compound & system & functional & remark & intrinsic-atomic-orbital (IAO) charge of O (ground state) [e] \\
\hline
(001)-oriented monoclinic HfO$_2$ on amorphous SiO$_2$ & O atom (bonded to 2 Si at 1.59 to 1.60 Å with an angle of 155°; 2.5 Å from the defect's centre; 2.1 Å into the amorphous SiO2 from the interface) at interstitial H (charge -1; 4.1 Å into the amorphous SiO2 from the interface) in a stack & HSE06 & one small model of the interface & -0.92 \\
SiO$_2$/Si(001) system with nitrogen incorporation & O atom (bonded to 2 Si at 1.61 to 1.63 Å with an angle of 142°; 2.1 Å from the defect's centre; 5.5 Å into the amorphous SiO2 from the other interface) at a Si dangling bond (backed by three O) with added Cl (charge 0; 5.7 Å into the amorphous SiO2 from the interface) in a stack & HSE06 & one small model of the interface & -0.91 \\
ZrO$_2$/SiO$_2$ bilayer on (001) silicon & O atom (bonded to 2 Si at 1.64 Å with an angle of 149°; 1.6 Å from the defect's centre; at the Si/SiO2 interface at the channel's lower face) at a Si dangling bond (backed by two Si and one O) (charge 0; spin moment 1 μB; 0.5 Å into the Si from the Si/SiO2 interface at the channel's lower face) in a stack & HSE06 & one small model of the interface & -0.89 \\
amorphous SiO$_2$ with an amorphous Hf$_{0.5}$Zr$_{0.5}$O$_2$ overlayer & O atom (bonded to 2 Hf at 1.91 to 1.98 Å with an angle of 119°; 2.3 Å from the defect's centre; 0.2 Å into the amorphous SiO2 from the interface) at interstitial H (charge -1; 2.5 Å into the amorphous SiO2 from the interface) in a stack & HSE06 & one small model of the interface & -0.75 \\
amorphous InGaZnO$_4$ with an amorphous SiO$_2$ overlayer & added O atom (bonded to 3 In at 2.08 to 2.20 Å and 1 Zn at 2.09 Å; 3.6 Å into the amorphous InGaZnO4 from the interface) at interstitial O (charge -2; 3.6 Å into the amorphous InGaZnO4 from the interface) in a stack & HSE06 & one small model of the interface; includes a wider rearrangement of the stack & -0.94 \\
amorphous InGa$_3$Zn$_2$O$_8$ with an amorphous HfO$_2$ overlayer & O atom (bonded to 1 H at 0.97 Å, 1 Ga at 1.91 Å and 1 Zn at 1.92 Å; bonded to the added H; 1.5 Å into the amorphous InGa3Zn2O8 from the interface) at Al on Ga's site with added H (charge +1; 1.4 Å into the amorphous InGa3Zn2O8 from the interface) in a stack & HSE06 & one small model of the interface & -0.91 \\